Simulation summary

* AuZn5 (space group P-62m), (10-10) facet, 12.4 Å thin film: vdW-DF-C09 mean density of states in a window of roughly ±0.2 eV centred on EF 0.222 states/eV per atom
* TlCuTiTe3 (space group P-1), neutral Tl-on-Te antisite defect (Tl_Te) (next to 3 Ti), 36-atom simulation cell: DFT-PBEsol mean density of states in a window of roughly ±0.4 eV centred on EF 0.446 states/eV per atom
* Ga7AlTe3Se5 (space group P3m1): MACE-MPA-0+D3(BJ) (machine-learned potential) single-crystal elastic constant C44 13.32 GPa, VRH Poisson's ratio 0.265
* Si7C2Ge5 (space group C2): DFT-HSE06 theoretical largest eigenvalue gap in the neighborhood of the Fermi level 1.024 eV, theoretical energy separation between the highest filled and lowest empty states 1.024 eV
* Rh3Cu (space group I4/mmm), neutral vacancy on the Rh sublattice (V_Rh) (site 1 of 2), copper-rich, 32 atoms/cell: MACE-MPA-0 (machine-learned potential) E_f 2.00 eV
* FeCoNi3 (space group Cmcm), (110) surface, 13.8 Å film: DFT (LDA) (remark: doubtful: it includes the strain energy of another functional's geometry) specific surface energy 3.51 J/m²
* AgFeZr2F11 (space group C2/m), substitutional Sc on the Zr site (Sc_Zr), on 1 of 4 sublattice sites: mBEEF net spin magnetic moment per cell 9 μ_B, largest atomic spin magnetic moment 4.089 μ_B
* La2PdCu3Al4 (space group P-4m2): SCAN+rVV10 mean density of states in a window of roughly ±0.4 eV centred on EF 0.626 states/eV per atom
* Ga3NP2 (space group Imm2), (010) facet, 5.5 Å thin film: evGW0@r²SCAN theoretical band gap Eg 2.30 eV
* CaSi3 (space group I4/mmm), As substituting for Si (site 2 of 2), 1 in 48: DFT-r2SCAN mean density of states in a window of roughly ±0.4 eV centred on EF 0.308 states/eV per atom
* Sr3In2P4 (space group Pnnm), (001) facet, 4.3 Å thin film: DFT-r2SCAN specific surface energy 0.78 J/m²
* PdAuSnBi (space group P3m1), (11-20) facet, 4.3 Å thin film: SCAN+rVV10 mean density of states in a window of roughly ±0.2 eV centred on EF 0.495 states/eV per atom
* Ca3Ni4In4, thin (001)-oriented layer, around 8 Å in thickness, indices relative to the ordered structure's axes, outermost In exchanged for Zn: DFT-PBEsol avg. NN distance rNN 2.597 Å, z_max − z_min of the atomic positions 6.685 Å, nearest-neighbour distance from a substitution site to the rest of the slab 2.408 Å
* MnAu4Ag (space group P4/mmm), (101) facet, 9.4 Å thin film: HSEsol (remark: not the ground state; doubtful) mean density of states in a window of roughly ±0.2 eV centred on EF 0.285 states/eV per atom, spin polarisation in the vicinity of the Fermi level 7.66 %
* Al3BNP3 (space group Cm): DFT-HSE06 shortest interatomic contact 1.605 Å
* ScIrCoSn (space group F-43m), (110) surface, 4.4 Å film: DFT-PBEsol largest atomic spin magnetic moment 0.000 μ_B
* ilmenite cadmium metastannate (space group R-3), substitutional Ca on the Cd site (Ca_Cd), on 1 of 8 sublattice sites: DFT-r2SCAN theoretical largest eigenvalue gap in the neighborhood of the Fermi level 2.000 eV, theoretical energy separation between the highest filled and lowest empty states 2.000 eV; vs observed: undoped CdSnO3 (ilmenite, R-3): band gap 3.07 eV
* Mn2FeSn (space group F-43m), (110) facet, 8.4 Å thin film: DFT-HSE06 vacuum work function 4.13 eV
* ZrSn3Se8 (space group P2/m), substitutional As on the Se site (As_Se) (site 1 of 3), on 1 of 16 sublattice sites: r²SCAN+D3(BJ) cell length a 5.805 Å, lattice parameter b 7.888 Å, c 6.835 Å, average distance from the dopant site to its 3 nearest neighbors 2.714 Å, ΔV_atom/V_atom -1.304 %
* Y2NiZn (space group Fm-3m), (110) facet, 4.8 Å thin film: DFT-r2SCAN specific surface energy 1.06 J/m²
* SrAl2P2 (space group P6_3/mmc), neutral Al interstitial (Al_i), 40-atom simulation cell: DFT-r2SCAN maximum host-atom displacement 0.088 Å
* VTa3NbC5 (space group R3m), neutral vacancy on the Ta sublattice (v_Ta) (site 2 of 3), 40-atom simulation cell: DFT-r2SCAN mean outward displacement of first-shell atoms from the defect site 0.029 Å, maximum host-atom displacement 0.154 Å
* Pd3NiSe4 (space group P4_2/m), neutral vacancy on the Ni sublattice (V_Ni), 32-atom simulation cell, with respect to the elemental phases: SevenNet-l3i5 (machine-learned potential) E_f 0.94 eV
* Sr2SiO4 (distrontium silicate) (space group P2_1/m): SevenNet-l3i5 (machine-learned potential) Hill shear modulus 22.67 GPa, Young's modulus (Voigt–Reuss–Hill average) 60.55 GPa, VRH Poisson's ratio 0.335, speed of sound (longitudinal, polycrystalline) 4.708 km s⁻¹, polycrystalline shear wave velocity 2.343 km s⁻¹, θD^el 314.9 K